Computed values

crystal  case  theory  remark  0/-2 CTL referenced to the VBM of amorphous Hf₀.₅Zr₀.₅O₂ [eV]
near-interfacial O_i defect in an a-Hf₀.₅Zr₀.₅O₂/a-SiO₂ stack  4.0 Å into the amorphous Hf0.5Zr0.5O2 from interface 1, bonded to 3 Hf + 1 O at charge +2, bonded to 1 Hf + 1 Si at charge -2  HISS  one site in one model; includes a wider rearrangement of the stack; the defect moves or rebonds away from this site; not converged with the cell's size; its depth differs with its charge; the same calculation in HSE06 missed its lab check  2.01